Simulation summary

ωB97M-V/SMD//B3LYP-D4 predicts that the transition state in the aqueous cleavage of the Zn-O bond of Zn(OH)(H2O)2-OIn(OH)2(H2O) (a cluster model of an oxide of In, Ga, Zn or Sn, such as IGZO or ITO) by OH⁻ (3 further explicit waters, etchant at 1 mol/L, hydrolysis; at this point: Zn-O breaks) has a Zn–O(leaving group) Wiberg bond index of 0.04, an IAO-derived charge of the zinc center of 1.54 e and an IAO charge on the leaving O of -0.97 e. r²SCAN with HSE06 band edges gives the Cu(Zr) defect in tetragonal zirconia (optimal growth conditions for doping, Cu at -0.47 eV and Zr at -8.96 eV on a chemical-potential scale where the pure elements are 0) (remark: not checked against measurements) a formation energy at the VBM for charge state +6 of -6.03 eV, a formation energy at the VBM for charge state +4 of -2.24 eV, a formation energy at the VBM for charge state +3 of -0.60 eV, a formation energy at the VBM for charge state +2 of 0.43 eV, a formation energy at the VBM for charge state +1 of 1.96 eV and a formation energy at the VBM for charge state 0 of 3.65 eV. r²SCAN+rVV10 gives La- and Nb-codoped o-ZrO₂ (Pca2₁), La at 6.25% and Nb at 6.25% of the cation sublattice (single-domain (001) epitaxial film at -2% in-plane biaxial strain, single Zr₂₈La₂Nb₂O₆₄ SQS, 1 ∥ long axis, 3 ∥ polarization defined relative to the fluorite phase) (remark: not checked against measurements) a clamped-film piezoelectric coefficient d33,f along the film normal of -3.63 pm/V. transition-state theory on r²SCAN-D4//PBE0-D3(BJ) predicts that the gas-phase reaction B(iPr)3 → BH(iPr)2 + propene (remark: not checked against measurements) has a base-10 logarithm of the high-pressure limiting rate constant (in s⁻¹) at 200 °C of -1.3, a base-10 logarithm of the high-pressure limiting rate constant (in s⁻¹) at 300 °C of 1.3 and a base-10 logarithm of the high-pressure limiting rate constant (in s⁻¹) at 400 °C of 3.0. LC-ωPBE-D3(BJ)/SMD//B3LYP-D4 gives the acid hydrolysis of the B–F bond in [B(OH)₂F–F]⁻ by H₃O⁺ in aqueous solution (3 more waters included explicitly, 1 mol dm⁻³ etchant, proceeds dissociatively) (remark: this method missed its lab check) a complexation free energy at 25 °C (reactant complex minus separated reactants) of 4.0 kJ/mol, a Gibbs energy of the first transition state relative to the separated reactants (B-F breaks and H transfer, 25 °C) of 55.9 kJ/mol, a G_rel of the intermediate (bond cleaved without replacement, T = 25 °C, isolated reactants as zero) of 32.4 kJ/mol, a Gibbs free energy of TS2 (B–O bond formation) relative to the separated reactants at 25 °C of 57.0 kJ/mol and a product-complex free energy at 25 °C, referenced to the free reactants of 24.8 kJ/mol. r²SCAN-D4//PBE0-D3(BJ) predicts that the gas-phase reaction SiMe3(OEt) → SiHMe3 + MeCHO (remark: not checked against measurements) has a Δ‡H at 298 K (one step) of 281.8 kJ/mol. RPBE//r²SCAN+rVV10 gives the reaction C5H5* + H* → CpH (ligand's removal by adsorbed hydrogen; following CpH → C5H5* + H*) on adsorbate-free Ru(0001) (surface supercell of 1.01 nm²) (remark: not checked against measurements) a forward reaction barrier, E_a,fwd of 0.79 eV, a reverse activation energy from the adsorbed products of 0.31 eV and an E_a,overall incl. desorption (largest energy increase from any state to a later one) of 1.27 eV. r²SCAN gives Cu segregated at the Σ9 (221)[1-10] symmetric tilt grain boundary in fcc Rh (solute concentration at the boundary of 1 atom/0.87 nm²) (remark: only its sign was checked against measurements; the host has moments that may be an artifact) a ΔW_sep per solute atom (Rice-Wang), solute at the most stable site of either fracture surface, negative for embrittlement of -0.46 eV and a ΔW_sep (solute at its lowest-energy fracture-surface site) of -0.09 J/m^2. rev-vdW-DF2 on r²SCAN+rVV10 geometries predicts that Nb single atom + V_Se(top) in free-standing 1T-PtSe₂ monolayer (remark: the same calculation in r2SCAN+rVV10 missed its lab check) has an energy of the transition state for crossing the sheet, with the free atom as zero of -3.62 eV. rev-vdW-DF2//r²SCAN+rVV10 predicts that the reaction H2(g) → H* + H* (dissociative adsorption; H goes to the N rest atom and H to the Ga adatom) at an adatom and the nearest rest atom (bare Ga and bare N) on clean GaN(000-1)-(2×2) with Ga adatoms (surface supercell of 1.05 nm²) (remark: not checked against measurements) has an E_ads before reaction (negative = bound) of -0.09 eV and an energy of the product relative to the separated reactants of -2.61 eV. optB88-vdW//rev-vdW-DF2 gives TaI4 (space group P-1) (remark: not checked against measurements) an enthalpy of formation (from solid Ta and I₂ gas) of -0.8 eV atom⁻¹. PBE0-D3(BJ)//ωB97X-D3(BJ) gives gaseous IrCp(C2H4)(CO) (name: carbonyl(cyclopentadienyl)(ethylene)iridium) (remark: not checked against measurements; the ion is at best metastable; a dipole-bound anion wouldn't show in this basis) an EA (adiabatic) of -0.34 eV. r²SCAN predicts that Se solute atom at an Cu lattice site, coherent TB on (111), in copper (Cu) (space group Fm-3m, #225) (remark: not checked against measurements) has a ΔE_seg (site adjacent to the fault plane, nearest position, negative = segregation favored) of -0.076 eV. r²SCAN predicts that polar orthorhombic (Pca21) HfO2 with V on 12.5% of the cation sites and N on 6.25% of the anion sites (stress-free, one quasi-random Hf28V4O60N4 cell, uniform polarization reversal through the tetragonal structure) (remark: not checked against measurements; the tetragonal structure is distorted) has a ΔE_sw (switching barrier) of 82.5 meV per formula unit, an energy difference between the reversed and initial states at fixed dopant positions of 39.4 meV per formula unit and a ½ΔP on switching, c-axis component of 35.9 μC/cm2. rev-vdW-DF2 predicts that RuO₄/(2×1)-O/W(110) with half a monolayer of threefold-site O (coverage 0.88 per nm², reacted: split into RuO2 (on W) and 2 × O (on W), 2 Ru-O bonds opened) (remark: not checked against measurements; other products may be lower) has a ΔE_ads, reactive, from the gas phase (exothermic < 0) of -8.94 eV. ωB97X-D3(BJ) predicts that gaseous BaH2⁻ (doublet, anion of: barium dihydride) has a Hirshfeld partial charge on barium of -0.18 e, a Hirshfeld atomic charge of each H of -0.41 e, a Hirshfeld spin population ρ_spin(Ba) of 0.97 and a Hirshfeld spin density on each hydrogen atom of 0.01.